{"formula": "yttrium gold silicide (Y2Au3Si)", "sg": "No. 25", "case": "+1% equibiaxial strain in (100)", "xc": "vdW-DF-C09", "density of states within about 0.2 eV of the Fermi level [states/eV per atom]": 0.469}
{"formula": "Ta-V-Mo compound Ta2VMo5", "sg": "No. 139", "xc": "DFT-r2SCAN", "density [g/cm³]": 11.70, "mean distance to the nearest neighbour [Å]": 2.723, "lattice constant a [Å]": 4.475, "lattice constant c [Å]": 12.66, "mean distance from the V site to its 8 nearest neighbours [Å]": 2.711}
{"formula": "Ga4B3As7", "sg": "No. 160", "case": "-2% equibiaxial strain in (0001)", "xc": "GW (G0W0@r²SCAN)", "calculated smallest direct gap [eV]": 1.186}
{"formula": "SnSb4Te7", "sg": "P-3m1", "xc": "r²SCAN+rVV10", "remark": "doubtful: the gap is so narrow that the bands may be inverted", "mean electron effective mass [electron masses]": 0.14}
{"formula": "V-Mn-Ir compound V2MnIr9", "sg": "No. 123", "xc": "DFT-PBEsol", "remark": "not the ground state", "density of states within about 0.4 eV of the Fermi level [states/eV per atom]": 0.702, "spin polarisation near the Fermi level [%]": 23.90, "shear modulus (Hill average) [GPa]": 223.5, "Young's modulus (Hill average) [GPa]": 549.7, "elastic constant C11 [GPa]": 557.4, "elastic constant C12 [GPa]": 232.0}
{"formula": "Co-Ni-Al compound CoNi2Al", "sg": "No. 123", "xc": "PBEsol+DMFT", "largest lasting moment of a d shell in the paramagnet [μB]": 0.761, "largest instantaneous moment of a d shell [μB]": 1.523, "mass enhancement of the quasiparticles": 1.988}
{"formula": "Nb-Mo compound Nb5Mo3", "sg": "No. 123", "xc": "DFT-PBEsol", "volume [Å³ per atom]": 16.5}
{"formula": "sodium lithium hafnium fluoride (NaLiHfF6)", "sg": "No. 149", "xc": "DFT-r2SCAN", "remark": "doubtful", "hole mass (harmonic mean over directions) [m_e]": 2.528}
{"formula": "silver sodium indium telluride (AgNaIn2Te4)", "sg": "No. 121", "case": "at the lattice parameters of AgCuIn2Te4", "xc": "DFT-r2SCAN", "mean distance to the nearest neighbour [Å]": 2.721, "mean distance from the Na site to its 4 nearest neighbours [Å]": 2.810}
{"formula": "SnBeGe2As4", "sg": "No. 121", "xc": "DFT-r2SCAN", "density [g/cm³]": 5.098, "mean distance to the nearest neighbour [Å]": 2.385, "lattice constant a [Å]": 5.979, "lattice constant c [Å]": 10.44, "mean distance from the Sn site to its 4 nearest neighbours [Å]": 2.700}
{"formula": "Na4SeO5", "sg": "I4", "xc": "DSH", "calculated band gap [eV]": 6.01}
{"formula": "MnCu3Se2S2", "sg": "No. 35", "xc": "PET-OMat-S (machine-learned potential)", "remark": "without LO-TO splitting", "highest zone-center phonon frequency [cm⁻¹]": 366}
{"formula": "Pt2WSSe5", "sg": "No. 156", "xc": "rev-vdW-DF2", "formation energy [eV per atom]": -0.31}
{"formula": "V-Cu-Ag compound V6Cu3Ag", "sg": "No. 38", "xc": "DFT-PBEsol", "volume [Å³ per atom]": 13.0}
{"formula": "C2H4S2", "sg": "Pna21", "case": "at 1.5 GPa", "xc": "HSE06+D3", "calculated band gap [eV]": 2.99}
{"formula": "CrRu3", "sg": "Pm-3m", "xc": "vdW-DF-cx", "volume [Å³ per atom]": 13.1}
{"formula": "lanthanum silver oxide (LaAg3O4)", "sg": "No. 223", "xc": "vdW-DF", "volume [Å³ per atom]": 15.4}
{"formula": "Ti-Co-Ru-Al compound Ti3Co3RuAl", "sg": "No. 20", "case": "+6.75% [100]/[010] shear strain", "xc": "DFT-r2SCAN", "remark": "doubtful", "energy relative to the unstrained cell [meV/atom]": 20.17, "shear stress [GPa]": 7.237}
{"formula": "Pd-Au-Ga compound PdAu3Ga6", "sg": "No. 156", "case": "under an applied pressure of 16 GPa", "xc": "DFT-r2SCAN", "density of states within about 0.2 eV of the Fermi level [states/eV per atom]": 0.256}
{"formula": "oxygen", "sg": "No. 136", "case": "under an applied pressure of 8 GPa", "xc": "r²SCAN+D4", "largest spin moment on one atom [μB]": 0.829, "median energy of the optical transitions [eV]": 15.40}
{"formula": "C4H9NO4Se", "sg": "Pc", "case": "at 1.5 GPa", "xc": "HSE06+D3(BJ)", "calculated smallest direct gap [eV]": 5.245, "hole mass (harmonic mean over directions) [m_e]": 1.871}
{"formula": "LaPtAlO6", "sg": "P312", "case": "-3% biaxial strain in the (10-10) plane, other dimensions held", "xc": "DFT-r2SCAN", "density of states within about 0.2 eV of the Fermi level [states/eV per atom]": 0.847, "energy relative to the unstrained cell [meV/atom]": 25.34, "mean in-plane stress, positive in tension [GPa]": -10.71}
{"formula": "Pb7Se3Te4", "sg": "No. 166", "case": "ordered R-3m structure with 14% unlike-atom pairs", "xc": "MS2", "remark": "doubtful: it includes the strain energy of another functional's geometry", "formation energy [eV per atom]": -0.43}
{"formula": "barium manganese silicide (BaMn2Si2)", "sg": "No. 139", "xc": "DFT-PBEsol", "volume [Å³ per atom]": 19.3}